We ran r²SCAN on the (001) surface of galena (PbS) (Fm-3m) (8.9 Å film) and found that its ⟨d_NN⟩ is 2.878 Å, its vertical distance between the film's topmost and bottommost nuclei is 5.774 Å and its shortest nearest-neighbor distance is 2.869 Å.
We ran PBE on the ScGaO₃ (11-20) surface (R-3, No. 148) (5.2 Å slab) and found that its ⟨d_NN⟩ is 1.938 Å, its vertical distance between the film's topmost and bottommost nuclei is 4.416 Å and its shortest nearest-neighbor distance is 1.834 Å.
When the Pt₅NiSi₃ (010) surface (Amm2, No. 38) (11.3 Å slab) is calculated with PBEsol, the ⟨d_NN⟩ is 2.371 Å, the vertical distance between the film's topmost and bottommost nuclei is 9.579 Å and the shortest nearest-neighbor distance is 2.297 Å.
When the fluorite-type PtGa₂ (110) surface (Fm-3m, No. 225) (8.4 Å slab) is calculated with PBEsol, the ⟨d_NN⟩ is 2.529 Å, the vertical distance between the film's topmost and bottommost nuclei is 6.211 Å and the shortest nearest-neighbor distance is 2.523 Å.
When the half-Heusler TiPtGe (110) surface (10.4 Å slab) is calculated with LDA, the ⟨d_NN⟩ is 2.492 Å, the vertical distance between the film's topmost and bottommost nuclei is 8.314 Å and the shortest nearest-neighbor distance is 2.449 Å.
We ran PBE on a (010)-oriented film of PtNiGeSi (approximately 12 Å thick, with Ir on the outermost Pt sites) and found that its ⟨d_NN⟩ is 2.357 Å, its separation of the outermost nuclei along the surface normal is 10.62 Å and its separation between a replacement atom and the closest atom in the rest of the thin film is 2.292 Å.
We ran PBEsol on the InCu₃O₂ (0001) surface (R-3m, No. 166) (6.5 Å slab) and found that its ⟨d_NN⟩ is 1.915 Å, its vertical distance between the film's topmost and bottommost nuclei is 4.060 Å and its shortest nearest-neighbor distance is 1.824 Å.
We ran PBE on the ordered Sn₀.₂₅Si₀.₇₅C (11-20) surface (R3m, No. 160) (6.4 Å slab) and found that its ⟨d_NN⟩ is 1.860 Å, its vertical distance between the film's topmost and bottommost nuclei is 5.596 Å and its shortest nearest-neighbor distance is 1.783 Å.
We ran PBEsol on the In₃AlGaP₅ (010) surface (Cm, No. 8) (4.0 Å slab) and found that its ⟨d_NN⟩ is 2.359 Å, its vertical distance between the film's topmost and bottommost nuclei is 2.852 Å and its shortest nearest-neighbor distance is 2.287 Å.
We ran PBEsol on the (001) surface of Pt3Au (C2/c) (6.9 Å film) and found that its ⟨d_NN⟩ is 2.743 Å, its vertical distance between the film's topmost and bottommost nuclei is 4.924 Å and its shortest nearest-neighbor distance is 2.710 Å.
We ran PBEsol on the RhNiAs (100) surface (P4/nmm, No. 129) (3.6 Å slab) and found that its ⟨d_NN⟩ is 2.389 Å, its vertical distance between the film's topmost and bottommost nuclei is 2.080 Å and its shortest nearest-neighbor distance is 2.378 Å.
When the niobium (110) surface (18.7 Å slab) is calculated with PBE, the ⟨d_NN⟩ is 2.824 Å, the vertical distance between the film's topmost and bottommost nuclei is 16.18 Å and the shortest nearest-neighbor distance is 2.788 Å.
When the layered LCO (11-20) surface (R-3m, No. 166) (4.3 Å slab) is calculated with PBE, the ⟨d_NN⟩ is 1.886 Å, the vertical distance between the film's topmost and bottommost nuclei is 2.769 Å and the shortest nearest-neighbor distance is 1.809 Å.
We ran PBE on the (11-20) surface of ZnSnN2 (R3m) (5.1 Å film) and found that its ⟨d_NN⟩ is 1.979 Å, its vertical distance between the film's topmost and bottommost nuclei is 3.529 Å and its shortest nearest-neighbor distance is 1.935 Å.
We ran PBEsol on the PdNiGaAl (110) surface (P4mm, No. 99) (8.3 Å slab) and found that its ⟨d_NN⟩ is 2.468 Å, its vertical distance between the film's topmost and bottommost nuclei is 6.616 Å and its shortest nearest-neighbor distance is 2.358 Å.
We ran PBEsol on the (101) surface of LaMn2Ge2 (I4/mmm) (3.8 Å film) and found that its ⟨d_NN⟩ is 2.530 Å, its vertical distance between the film's topmost and bottommost nuclei is 2.878 Å and its shortest nearest-neighbor distance is 2.388 Å.